DFT results

amorphous Si3N4 with 4.3 NH2 and 4.3 NH per 100 Å² of surface, reaction Mo(CO)6 → Mo(CO)5* + CO at a full inhibitor layer of 1,2,4-triazole (bound by triazole + NH2* → C2H2N3* + NH3; 3.4 per nm²), 1.16 nm² cell | HSE06-D3(BJ)//r2SCAN+rVV10 (remark: not checked against measurements; its edge-sharing tetrahedra may be unusually reactive; one patch of a glass that a learned potential made; the slab has a lower form) | transition-state energy relative to the separated reactants: 1.08 eV | reaction barrier from the adsorbed state: 1.76 eV | transition-state destabilization by the inhibitor (positive if raised), inhibited minus uninhibited surface at their respective best sites: 0.60 eV | ΔE_rxn (separated reactants → adsorbed products): 0.80 eV | E(separated products) − E(separated reactants): 0.96 eV
hydroxylated monoclinic ZrO2 (-111) surface with a bridging OH density of 4.5 nm⁻², reaction MoCl5 → MoCl4* + Cl* at a full inhibitor layer of trimethoxy(propyl)silane (bound by Si(nPr)(OMe)3 + H* → SiC5H13O2* + CH4O; 2.3 per nm²), 1.33 nm² cell | HSE06-D3(BJ)//r2SCAN+rVV10 (remark: not checked against measurements; a higher saddle may lie on the way; from a constrained structure, not a true saddle) | transition-state energy relative to the separated reactants: 2.05 eV | reaction barrier from the adsorbed state: 2.71 eV | transition-state destabilization by the inhibitor (positive if raised), inhibited minus uninhibited surface at their respective best sites: 5.47 eV
pristine (100) surface of TiN, reaction MoO2Cl2 → MoO2Cl* + Cl* at a full inhibitor layer of butyltrihydroxysilane (bound by Si(nBu)(OH)3 → SiC4H11O3* + ½ H2; 5.6 per nm²), less one molecule per cell,, 1.78 nm² cell | optB88-vdW//r2SCAN+rVV10 (remark: not checked against measurements; from a constrained structure, not a true saddle) | transition-state energy relative to the separated reactants: -0.15 eV | reaction barrier from the adsorbed state: 0.89 eV | transition-state destabilization by the inhibitor (positive if raised), inhibited minus uninhibited surface at their respective best sites: 3.33 eV
amorphous HfO2 with 6.7 OH per nm², reaction O-H* + Hf(NEtMe)4 → O-Hf(NEtMe)3* + HNEtMe (Hf(NEtMe)4 = tetrakis(ethylmethylamido)hafnium) at a full inhibitor layer of butanethiol (bound by BuSH + OH* → C4H9S* + H2O; 3.3 per nm²), less one molecule per cell,, 1.19 nm² cell | ωB97M-V//r2SCAN+rVV10 (remark: not checked against measurements; one patch of a glass that a learned potential made) | transition-state energy relative to the separated reactants: -1.14 eV | reaction barrier from the adsorbed state: 0.18 eV | transition-state destabilization by the inhibitor (positive if raised), inhibited minus uninhibited surface at their respective best sites: 1.11 eV | ΔE_rxn (separated reactants → adsorbed products): -1.98 eV | E(separated products) − E(separated reactants): -1.61 eV
a-Al2O3 with a surface OH coverage of 7.2 per nm², reaction O-H* + butanal → O-(butanal·H)*, 1.11 nm² cell | r2SCAN+rVV10 (remark: this method missed its lab check on barriers; one patch of a glass that a learned potential made; other bonds change too; the slab has a lower form) | transition-state energy relative to the separated reactants: -0.19 eV
clean W(110), reaction MoOCl4 → MoOCl3* + Cl* at a full inhibitor layer of (dimethylamino)trimethylsilane (bound by SiMe3(NMe2) → SiC5H14N* + ½ H2; 2.0 per nm²), less one molecule per cell,, 1.48 nm² cell | optB88-vdW//r2SCAN+rVV10 (remark: not checked against measurements; its electronic state is in doubt) | transition-state energy relative to the separated reactants: -6.15 eV
α-cristobalite SiO2(101) surface with a single-silanol density of 4.9 nm⁻², reaction O-Co(C5H5)* + H2O → O-Co(OH)* + CpH (co-reactant's ligand exchange; following O-H* + CoCp2 → O-Co(C5H5)* + CpH; the grafted Co is bonded to one O and one OH of the surface), 1.63 nm² cell | r2SCAN+rVV10 (remark: this method missed its lab check on barriers; a spin crossing wasn't calculated; the reference surface isn't in its lowest form; the reference surface relaxed to a lower form) | transition-state energy relative to the separated reactants: 0.28 eV | activation energy of the reverse reaction starting from the adsorbed products: 0.41 eV
clean Ru(0001), reaction [C6H15O3Si]* + Ru(EtCp)(dmpd) → dmpd* + [C6H15O3Si]Ru(EtCp)* (Ru(EtCp)(dmpd) = (2,4-dimethylpentadienyl)(ethylcyclopentadienyl)ruthenium) at a full inhibitor layer of trimethoxy(propyl)silane (bound by Si(nPr)(OMe)3 → SiC6H15O3* + ½ H2; 1.9 per nm²), 1.57 nm² cell | optB88-vdW//r2SCAN+rVV10 (remark: not checked against measurements; from a constrained structure, not a true saddle) | transition-state energy relative to the separated reactants: 3.27 eV | reaction barrier from the adsorbed state: 4.19 eV